With r2SCANh, we obtain for MgHg2Zn3Te6 (P3m1) a calculated minimum direct energy gap of 1.256 eV.
Calculations on Os3As2 (P-3m1) (+3% [0001]/[11-20] shear strain) with HSE06 hybrid DFT yield an electronic density of states near the Fermi level (within about 0.2 eV) of 0.465 states/eV per atom, a strain-induced change in total energy of 4.574 meV per atom and a shear component of the stress tensor of 3.458 GPa.
Calculations on Na2ZrSe3 (C2/m) with DFT (PBEsol) yield a static relative permittivity of 22.3.
Calculations on In4LaY (F-43m) with r2SCAN+SOC yield an average volume per atom of 26.2 A^3/atom.
Calculations on Ir2SbAsSe2 (P2_1) (-2.25% [001] uniaxial strain, lateral dimensions fixed) with DFT (PBEsol) yield a strain-induced change in total energy of 9.817 meV per atom and an applied uniaxial stress (σ > 0 for tension) of -7.686 GPa.
With SCAN, we obtain for CaSc3N (Pm-3m) an electronic density of states near the Fermi level (within about 0.2 eV) of 1.343 states/eV per atom.
With r2SCAN meta-GGA, we obtain for Hg2BeSeTe2 (Imm2) (at 3 GPa) a unit-cell edge length a of 4.162 Å, a lattice parameter b of 4.218 Å, a cell parameter along the c axis of 18.59 Å, a crystallographic density Dx of 7.576 g/cm³, a ⟨dNN⟩ of 2.544 Å and an average Be-site bond length (4 nearest neighbors) of 2.390 Å.
With r2SCAN meta-GGA, we obtain for In6GaNAs6 (R3m) a crystallographic density Dx of 5.555 g/cm³, a ⟨dNN⟩ of 2.518 Å, a unit-cell edge length a of 4.197 Å, a cell parameter along the c axis of 71.84 Å and an average N-site bond length (4 nearest neighbors) of 2.384 Å.
With DFT (PBEsol), we obtain for Ir3Cu (Pmmm) an electrical resistivity at 300 K of 11.1 μΩ·cm.
Calculations on Ba4BiAs3O10 (P1) with DFT (PBEsol) yield a Debye temperature from elastic constants of 235.4 K.
Calculations on CdNSe3 (R-3) with r2SCAN+D3(BJ) yield an average volume per atom of 21.0 A^3/atom.
Calculations on CdPbTeO6 (P312) (in the CdSnTeO6 lattice) with HSE06 hybrid DFT yield a ⟨dNN⟩ of 1.983 Å and an average Pb-site bond length (6 nearest neighbors) of 2.124 Å.